Computed values

| Formula | Space group | Case | Theory | Result | experimental value |
|---|---|---|---|---|---|
| orthorhombic AsTaF8 | Cmmm | - | PBE+D3(BJ) | volume 15.2 Å³/atom | - |
| monoclinic Pb4SnS2Te3 | C2/m | - | PBEsol | formation energy -0.38 eV/atom | - |
| orthorhombic TiSi | Cmmm | - | AM05 | formation energy -0.66 eV/atom | TiSi (Pnma): formation enthalpy -39.2 kcal/mol (298 K) |
| Ta5VN6 | P-6 | - | PET-MAD-S 1.6 (machine-learned potential) | bulk modulus 271 GPa | - |
| monoclinic Li2PbO2 | C2/c | - | SevenNet-0 (machine-learned potential) | lowest optical phonon at the zone centre (negative if imaginary) -204.6 cm⁻¹ | - |
| cubic SrF2 | Fm-3m | biaxially strained by +0.8% in the (110) plane | HSE06@PBE | theoretical smallest direct gap 9.118 eV | - |
| Ga5P2As2Sb | R3m | +3% biaxial strain in the (0001) plane | PET-OMAD-S (machine-learned potential) | energy relative to the unstrained cell 16.70 meV/atom; mean in-plane stress, positive in tension 3.724 GPa | - |
| rhombohedral ordered AlAs0.5Sb0.5 | R3m | biaxially strained by +0.75% in the (0001) plane | r²SCAN | theoretical band gap 0.84 eV | - |
| triclinic ordered Sb2Se0.5Te2.5 | P1 | biaxially strained by +1% in the (100) plane | HSE06@PBE | theoretical band gap 0.41 eV | - |
| monoclinic ordered Cd0.5Zn0.5Se0.75Te0.25 | Pm | - | PET-OMAD-S (machine-learned potential) | volume 26.6 Å³/atom | - |
| rhombohedral AgScS2 | R3m | - | PBE | shear modulus (Hill average) 23.58 GPa; Young's modulus (Hill average) 63.37 GPa; elastic constant C11 100.2 GPa; elastic constant C12 39.70 GPa; elastic constant C13 48.54 GPa | - |
| trigonal ordered Cd0.5Mg0.5S0.5Se0.5 | P3m1 | - | PET-OMat-S (machine-learned potential) | shear modulus (Hill average) 16.66 GPa; Young's modulus (Hill average) 44.77 GPa; elastic constant C11 71.12 GPa; elastic constant C12 39.67 GPa; elastic constant C13 32.67 GPa; elastic constant C33 78.00 GPa | - |